Calculated properties

the first-order saddle point on the gas-phase protolysis pathway from TaBr<sub>2</sub>F<sub>3</sub> + HF to TaBrF<sub>4</sub> + HBr (singlet path) was studied in ωB97X-D3(BJ), where its length of the Ta-Br bond being cleaved equals 2.74 Å, its Mayer bond order of the breaking Ta–Br bond equals 0.51, its length of the H-F bond being cleaved equals 1.23 Å, its Mayer bond order of the breaking H–F bond equals 0.36, its interatomic distance R(Ta-F) of the incipient bond equals 2.07 Å and its Mayer bond order of the incipient Ta···F bond equals 0.58.
Within ωB97X-D3(BJ), an intermediate of the gas-phase protolysis Ta(OH)3Br2 + H2O → Ta(OH)4Br + HBr (singlet, whose only reacting bonds are the old H-O and the new Ta-O) is found to have a r(Ta–Br) of the scissile bond of 3.68 Å, a Mayer bond order (MBO) of the Ta–Br bond cleaved during the reaction of 0.14, a r(H–O) of the scissile bond of 1.03 Å, a Mayer bond order (MBO) of the H–O bond cleaved during the reaction of 0.76, a r(Ta–O) for the bond made in the reaction of 2.18 Å and a bond order (Mayer) of the Ta–O bond formed on going from reactants to products of 0.52.